DFT results

reaction Ru(dmbd)* → Ru* + dmbd* on Ru(10-11), dmbd: 2,3-dimethylbutadiene by harmonic transition-state theory on optB88-vdW//rev-vdW-DF2 (remark: the same calculation in rev-vdW-DF2 missed its lab check on barriers; an earlier saddle may be higher) → log10 of the rate constant of the forward reaction in s⁻¹ at 200 °C 7.8, log10 of the rate constant of the forward reaction in s⁻¹ at 300 °C 8.6, log10 of the rate constant of the forward reaction in s⁻¹ at 400 °C 9.2, lg(k_rev/s⁻¹) at 300 °C, site-normalised, unit coverages 7.6